Computed values

Compound	Space group	Method	Result
Ga2Ni2MgY	P-3m1	r²SCAN	energy width ΔE of the hyperbolic window 0.00 eV; mean ε2 over 800–2500 nm (interband only, no Drude term) 30
TaPd2Se3	P21/m	r2SCAN+rVV10	average QTAIM charge of Pd -0.11 e; average QTAIM charge of Ta 1.74 e; average QTAIM charge of Se -0.51 e
Al9FeSr	P6_3/mmc	r²SCAN	real part of the relative permittivity at 633 nm -4.2; imaginary part of the dielectric constant at a wavelength of 633 nm 30
ZnVO3F	P21/m	r²SCAN	number of electrons in occupied 3d states per Zn atom 9.9; occupied Zn 3d band center relative to the valence band maximum -3.94 eV; number of electrons in occupied 3d states per V atom 2.9; occupied V 3d band center relative to the valence band maximum -3.32 eV; number of electrons in occupied 2p states per O atom 4.8; occupied O 2p band center relative to the valence band maximum -2.43 eV
Sn2AuNiLa	P4/nmm	r²SCAN	electronic density of states at the Fermi level N(EF) 0.38 per eV per atom
PdHf5Sb3	P6_3/mcm	r²SCAN	formation energy -0.61 eV/atom
NiBaF4	Cmc2_1	r2SCAN+U shifted to the HSE06 gap	index of refraction along a at a wavelength of 589 nm 1.57; index of refraction along b at a wavelength of 589 nm 1.55; index of refraction for c-polarized light (589 nm) 1.57
Cd2Hg2MgTe5	I-4m2	r2SCAN+rVV10	CBM effective mass 0.08 m₀
CeLiNa2Br6	P2_1/c	r2SCAN+U	NN Li–Br separation 2.70 angstrom; NN Ce–Br separation 2.90 angstrom; NN Na–Br separation 3.00 angstrom
Hf3In	I4/mmm	r²SCAN	ρλ along the worst axis 33.0 ×10⁻¹⁶ Ω m²
Cu6PtPd5	Cmmm	r²SCAN	G 50.1 GPa; Young's modulus 138 GPa; Poisson's ratio 0.37; mass density 11.6 g/cm^3; bulk modulus B 180 GPa; A^U 4.8
MnAs3O9	C222_1	r2SCAN+U	b-axis electron effective mass 0.69 m₀; conduction-band effective mass along a 0.80 m₀